First-principles data

According to rigid-ion Morse (force field), Ba2SrSi3O9 (R-3m) has a bulk modulus B0 of 142 GPa.
According to PBEsol, rhombohedral ordered BaIn1.5Ga0.5O4 (#166) has a bulk modulus B0 of 120 GPa.
According to PET-OMat-S (machine-learned potential), triclinic Hg2Cd3ZnS4Se2 (#1) has a bulk modulus B0 of 50 GPa.
At the PET-OMAD-S (machine-learned potential) level, rhombohedral SnZn3Y4 (#166) shows a bulk modulus B0 of 62 GPa.
According to PBEsol, trigonal Al4In2P3Sb3 (#156) has a bulk modulus B0 of 58 GPa.
According to MACE-MPA-0 (machine-learned potential), orthorhombic Pt2WSi3 (#26) has a bulk modulus B0 of 222 GPa.
According to r2SCAN, monoclinic GaAgS2O8 (#12) has a bulk modulus B0 of 56 GPa.
At the MACE-MPA-0 (machine-learned potential) level, tetragonal SnCo2Mn (#123) shows a bulk modulus B0 of 179 GPa.
According to PBEsol, tetragonal SnMgK2Te4 (#121) has a bulk modulus B0 of 19 GPa.
According to PET-MAD-S 1.6 (machine-learned potential), Au2Cu2Sn3Bi (P3m1) has a bulk modulus B0 of 83 GPa.
According to SG4, cubic VCoSrBaO6 (#216) has a bulk modulus B0 of 183 GPa.
According to PET-OMat-S (machine-learned potential), Ta3Nb5N6 (Amm2) has a bulk modulus B0 of 275 GPa.
At the MACE-MPA-0 (machine-learned potential) level, hexagonal GaNi2Ca (#194) shows a bulk modulus B0 of 66 GPa.
According to HSE06, tetragonal Al4Ga2AuLa (#123) has a bulk modulus B0 of 88 GPa.
At the MACE-MPA-0 (machine-learned potential) level, Nb2PtAl3 (R-3m) shows a bulk modulus B0 of 153 GPa.
At the MACE-MPA-0 (machine-learned potential) level, triclinic Ni2Fe4Pd (#2) shows a bulk modulus B0 of 153 GPa.